{"compound": "Pt5Ge", "space_group": "C2/m", "system": "(110) surface, 4.5 Å film", "method": "BEEF-vdW", "work function [eV]": 5.61}
{"compound": "SrAu2ZnSn", "space_group": "I-4m2", "system": "(100) surface, 6.6 Å film", "method": "HSE", "work function [eV]": 3.82}
{"compound": "Zr2ZnN", "space_group": "R-3m", "system": "(11-20) surface, 6.5 Å film", "method": "vdW-DF-cx", "work function [eV]": 2.63}
{"compound": "CaFeIrP2", "space_group": "I-4m2", "system": "(100) surface, 5.8 Å film", "method": "DFT-LDA", "remark": "doubtful: the cells may differ in a second way, such as a distortion that only some of them made, so their differences needn't come from the stated change", "work function [eV]": 4.10}
{"compound": "Zr4AgZn", "space_group": "P4/mmm", "system": "(101) surface, 9.4 Å film", "method": "BEEF-vdW", "work function [eV]": 3.46}
{"compound": "Pt6AuCu5", "space_group": "Immm", "system": "(001) surface, 11.6 Å film", "method": "GAM", "work function [eV]": 5.04}
{"compound": "V5Mo2", "space_group": "C2/m", "system": "(100) surface, 13.4 Å film", "method": "vdW-DF2", "work function [eV]": 4.17}
{"compound": "TaOsSb", "space_group": "F-43m", "system": "(110) surface, 8.7 Å film", "method": "r²SCAN+SOC", "remark": "doubtful", "work function [eV]": 4.31}
{"compound": "Pt2Al3", "system": "thin (11-20)-oriented layer, about 8 Å thick", "method": "HLE17", "work function [eV]": 5.33}
{"compound": "V3C", "system": "(100) film, about 8 Å thick, with Nb for the outermost V", "method": "r²SCAN", "work function [eV]": 4.54}
{"compound": "SrNiCu2", "space_group": "R-3m", "system": "(10-10) surface, 4.7 Å film", "method": "HSE", "work function [eV]": 3.01}
{"compound": "Hf6GeAs2", "space_group": "P-62m", "system": "(10-10) surface, 18.7 Å film", "method": "HSE12s", "work function [eV]": 3.87}